When the reaction COH* → OH* + C* on Al-terminated θ-CuAl2(001) is calculated with r2SCAN+rVV10//rev-vdW-DF2 (remark: not checked against measurements), the ΔE of reaction with adsorbates at infinite separation is -1.81 eV.

When C6* (chain) → CCCC* + C2* on Ir(111) (chain-C6: a chain of bare carbon atoms) is calculated with r2SCAN+rVV10//rev-vdW-DF2 (remark: not checked against measurements), the ΔE of reaction with adsorbates at infinite separation is 0.54 eV.

When the reaction Si(nBu)(OH)3 → C4H11O3Si* + H* (by O-H scission; Si(nBu)(OH)3 = butyltrihydroxysilane) on a-HfO₂ (6.7 OH/nm²) (1.19 nm² supercell) is calculated with HSE06-D3(BJ)//r2SCAN+rVV10 (remark: not checked against measurements; one patch of a glass that a learned potential made; other bonds change too; the product is barely a minimum), the reaction energy to the adsorbed products, relative to the separated reactants is -1.71 eV.

We ran rev-vdW-DF2 on the dissociation of adsorbed CH₃CH₂C into adsorbed CH₃CHC and H on Rh(211) (remark: not checked against measurements) and found that its ΔE of reaction with adsorbates at infinite separation is -0.10 eV.